{"formula": "α-cristobalite SiO2 (101) with silanol number αOH = 4.9 nm⁻² (single silanols)", "case": "C atom (bonded to 3 H and C; 2.6 Å above the adsorbate-free surface's top heavy atom) of intact adsorbed AlEt2Cl, θ = 0.61 nm⁻²", "xc": "r2SCAN ΔSCF on r2SCAN+rVV10 geometries", "remark": "not checked against measurements", "core-level C 1s binding-energy shift (relative to C bonded to 3 H and C in gaseous AlEt2Cl, a mean over 2 such atoms) [eV]": -1.07, "initial-state part of the C 1s shift (relative to C bonded to 3 H and C in gaseous AlEt2Cl, a mean over 2 such atoms) [eV]": -0.44, "final-state (screening) part of the C 1s shift (relative to C bonded to 3 H and C in gaseous AlEt2Cl, a mean over 2 such atoms) [eV]": -0.63}
{"formula": "baddeleyite-type hafnium(IV) oxide", "case": "Sn–F defect pair (Sn_{Hf}–F_{O}), charge 0, spin 1/2, on the O site with 3 Hf at a mean 2.08 Å, about C1 symmetry, nucleus: O with 2 Hf at 2.01 to 2.10 Å and 1 Sn at 2.05 Å, 2.05 Å from the atom with the most spin", "xc": "r2SCAN on HSE06 geometries", "remark": "this charge is never the stable one; in a test radical the isotropic part was over 25% off the all-electron value", "isotropic part of the ¹⁷O hyperfine tensor [MHz]": -71.8, "A_dip(¹⁷O) (A∥ = A_iso + 2A_dip) [MHz]": -11.3}